{"compound": "NbAl3", "space_group": "I4/mmm, No. 139", "system": "La_{Al} defect, lowest-energy inequivalent site", "method": "optB86b-vdW on r2SCAN geometries", "remark": "not checked against measurements", "solution energy of La relative to bulk La and bulk Al [eV]": 2.96}
{"compound": "earliest intermediate in the H2O2 oxidation, in water, of the Ge-Si linkage of the SiGe cluster model Ge(SiH3)2(OH)-SiH3", "system": "3 further explicit waters, etchant at 1 mol/L, multistep oxidation; at this point: with the bond whole", "method": "B3LYP-D4/C-PCM", "Ge–Si(leaving group) distance [Å]": 2.406}